Simulation summary

| Formula | Symmetry | Method | Result |
|---|---|---|---|
| orthorhombic MnVO4 | Imma, no. 74 | r2SCAN+U | energy of the lowest non-altermagnetic order relative to the lowest altermagnetic order -0.7 meV per magnetic atom |
| tetragonal Na4CdOF4 | I4/mmm, no. 139 | hybrid DFT (HSE06) | calculated minimum direct band gap 3.35 eV; calculated band gap including spin-orbit coupling 1.55 eV |
| NaCo9Si4 | I4/mcm | DFT (r2SCAN) | formation enthalpy -0.18 eV/atom |
| monoclinic In2B | C2, no. 5 | DFT (r2SCAN) | volume 21.7 Å³/atom |
| triclinic SiAs2Se5 | P-1, no. 2 | r2SCAN+rVV10 | volume 28.7 Å³/atom |
| HoCCl6 | P-1 | r2SCAN+rVV10 | formation enthalpy -1.49 eV/atom |
| orthorhombic BiRuO4 | Cmcm, no. 63 | hybrid DFT (HSE06) | site magnetic moment (max.) 1.33 μB; saturation magnetic polarisation Js 0.00 T |
| WCuSi2 | P4/nmm | DFT (r2SCAN) | volume 13.1 Å³/atom |